DFT results

YGa3 (I4/mmm) was studied in TM, where its density of states within about 0.4 eV of the Fermi energy equals 0.494 states/eV per atom.
TaSi7C8 (P3m1) was studied in DFT-HSE06, where its density of states within about 0.4 eV of the Fermi energy equals 0.089 states/eV per atom.
Ta8Nb2Pd (C2/m) (uniaxially strained by +1.6% along [010], zero transverse strain) was studied in EV93, where its density of states within about 0.4 eV of the Fermi energy equals 0.989 states/eV per atom.
Within r2SCAN+rVV10, Hf2FeNi9 (P4/mmm) is found to have a density of states within about 0.4 eV of the Fermi energy of 0.348 states/eV per atom, a spin polarisation near the Fermi level of -48.77 % and a highest spin magnetic moment among all atomic sites of 3.354 Bohr magnetons.
Within DFT-PBEsol, CaScMn2Ge2 (P-3m1) (spins parallel) is found to have a density of states within about 0.4 eV of the Fermi energy of 0.859 states/eV per atom, a spin polarisation near the Fermi level of -49.25 % and a highest spin magnetic moment among all atomic sites of 2.972 Bohr magnetons.
Ta6W5Ru (Immm) was studied in r2SCAN+rVV10, where its density of states within about 0.4 eV of the Fermi energy equals 0.527 states/eV per atom.
Within DFT (LDA), PtI3 (P321) (remark: doubtful: it relaxed to a cell whose proportions differ from the given one's by over 8%) is found to have a density of states within about 0.4 eV of the Fermi energy of 0.763 states/eV per atom.
WPO4F (C2/c) (-1% biaxial strain in the (001) plane) was studied in DFT-PBEsol, where its density of states within about 0.4 eV of the Fermi energy equals 0.698 states/eV per atom, its ΔE vs. the undeformed cell equals 1.334 meV atom⁻¹ and its average in-plane stress (tensile positive) equals -1.267 GPa.
Within DFT-PBEsol, Ti4InAs3 (P63/mmc) is found to have a density of states within about 0.4 eV of the Fermi energy of 0.616 states/eV per atom.
Cr5NiSe8 (P2/m) (on the lattice of Cr5NiS8) was studied in DFT-r2SCAN (remark: doubtful), where its density of states within about 0.4 eV of the Fermi energy equals 0.200 states/eV per atom, its spin polarisation near the Fermi level equals 76.11 % and its highest spin magnetic moment among all atomic sites equals 3.224 Bohr magnetons.
Within DFT-PBEsol, PdNi6Co3Sn2 (P-3m1) is found to have a density of states within about 0.4 eV of the Fermi energy of 1.380 states/eV per atom, a spin polarisation near the Fermi level of -59.15 % and a highest spin magnetic moment among all atomic sites of 1.735 Bohr magnetons.
Within rMS-RPBEl, Pt2Ni3TiAl6 (Amm2) (remark: doubtful: the average over energy may be far from the value at the Fermi level itself, and can even change the other way) is found to have a density of states within about 0.4 eV of the Fermi energy of 0.456 states/eV per atom.
Within mBEEF, Cu2SnSb (Pmc21) (at the lattice parameters of Au2SnSb) (remark: doubtful) is found to have a density of states within about 0.4 eV of the Fermi energy of 0.449 states/eV per atom.
Cu2CaGeTe4 (Ama2) was studied in DFT-PBEsol, where its density of states within about 0.4 eV of the Fermi energy equals 0.500 states/eV per atom and its energy per atom referenced to the I-42m atomic arrangement equals 41.18 meV atom⁻¹.
Fe3GaC2 (P63/mmc) was studied in HISS, where its density of states within about 0.4 eV of the Fermi energy equals 0.248 states/eV per atom, its spin polarisation near the Fermi level equals 12.52 % and its highest spin magnetic moment among all atomic sites equals 2.487 Bohr magnetons.
Within GFN1-xTB (tight binding), Nb2Mo3Se10 (Cm) (remark: doubtful: it relaxed to a cell whose proportions differ from the given one's by over 8%) is found to have a density of states within about 0.4 eV of the Fermi energy of 0.598 states/eV per atom.